Computed values

With r2SCAN, we obtain for LaPd$_6$ThSe$_4$S$_4$ (space group P23, no. 195) a K$_0$ of 103 GPa.

Calculations on BaSr$_3$Ga$_2$Nb$_2$O$_{12}$ (space group P4$_2$/mcm, no. 132) with r2SCAN yield a K$_0$ of 177 GPa.

With r2SCAN, we obtain for TiO$_2$ (space group Pbcn, no. 60) a K$_0$ of 217 GPa. Experimentally, TiO2 (rutile, P42/mnm) has a bulk modulus of 215.5 GPa (adiabatic, ultrasonic).

Calculations on SnGeTe$_2$ (space group R3m, no. 160) with r²SCAN+rVV10 yield a K$_0$ of 36 GPa.

With r2SCAN, we obtain for CaTi3O7 (space group Pnma) a K$_0$ of 47 GPa.

Calculations on LiGaS$_2$ (space group P$\bar{4}$m2, no. 115) with r²SCAN+rVV10 yield a K$_0$ of 54 GPa.

Calculations on Pr$_2$HfS$_5$ (space group Pnma, no. 62) with r2SCAN yield a K$_0$ of 83 GPa.

Calculations on ZrTaS (space group P4/nmm, no. 129) with r²SCAN+rVV10 yield a K$_0$ of 132 GPa.

Calculations on Zr$_3$Pt$_2$CuIn$_2$Sb (space group Cm, no. 8) with r2SCAN yield a K$_0$ of 128 GPa.

Calculations on Li$_2$MgSnS$_4$ (space group Pc, no. 7) with r²SCAN+rVV10 yield a K$_0$ of 40 GPa.

With r²SCAN+rVV10, we obtain for Ba$_5$Hg$_3$O (space group I4/mcm, no. 140) a K$_0$ of 21 GPa.

Calculations on KC$_2$Sb (space group Cmcm, no. 63) with r2SCAN yield a K$_0$ of 47 GPa.

With r²SCAN+rVV10, we obtain for Cu$_2$MgSnTe$_4$ (space group I$\bar{4}$2m, no. 121) a K$_0$ of 50 GPa.

With r2SCAN, we obtain for Zr2TiC3 (space group P-3m1) a K$_0$ of 237 GPa.

Calculations on Gd$_3$GaO (space group Pm$\bar{3}$m, no. 221) with r2SCAN yield a K$_0$ of 85 GPa.

Calculations on Y$_2$GaIrW$_2$O$_{12}$ (space group P2$_1$, no. 4) with r2SCAN yield a K$_0$ of 184 GPa.

Calculations on PaO(BO$_3$) (space group P$\bar{1}$, no. 2) with r²SCAN+rVV10 yield a K$_0$ of 113 GPa.

With r²SCAN+rVV10, we obtain for ZrB (space group R$\bar{3}$m, no. 166) a K$_0$ of 160 GPa.

With r2SCAN, we obtain for Nd5NSe4 (space group P-1) a K$_0$ of 80 GPa.

With r2SCAN, we obtain for Dy$_2$O$_3$ (space group Pnma, no. 62) a K$_0$ of 164 GPa. In the lab, Dy2O3 (Mn2O3 type, Ia-3) shows a bulk modulus of 149.51 GPa (polycrystal, 298 K, isothermal, resonance).

With r2SCAN, we obtain for RhCu$_9$Al$_8$ (space group P2/c, no. 13) a K$_0$ of 145 GPa.

Calculations on Zn (space group P63/mmc) with r²SCAN+rVV10 yield a K$_0$ of 84 GPa. As measured, Zn (hcp, P63/mmc) has a bulk modulus of 69.4 GPa (polycrystal, 293 K).

With r2SCAN, we obtain for D022 NbPd$_3$ a K$_0$ of 217 GPa.

With r2SCAN, we obtain for Sr$_6$La$_6$RhPd$_{24}$Zn$_8$ (space group Pm$\bar{3}$m, no. 221) a K$_0$ of 89 GPa.